Formula, Space group, Case, Functional, Result
Ti2O3F, P4/mmm, "double counting: following, kelvin: 600", PBEsol+DMFT at 600 K, magnetic-ion contribution to the states at the poorer edge of the DMFT gap (0 if there is no gap or a wide band sets it) 0.0 %
full-Heusler TmNi2Sn, -, -, r2SCAN, r2SCAN full-QHA average linear CTE at 300 K 19.0 10⁻⁶/K; degree of cancellation of the positive thermal expansivity contribution by negative-γ phonon modes at T = 300 K (r2SCAN meta-GGA) 0.0 %
KInS2, No. 122, -, r2SCAN, density ρ 3.13 g/cm³
lithium iron(III) oxide, No. 227, transition: Curie, r²SCAN+U disordered spins, mean-field estimate of the Curie point from a disordered-spin calculation 117 K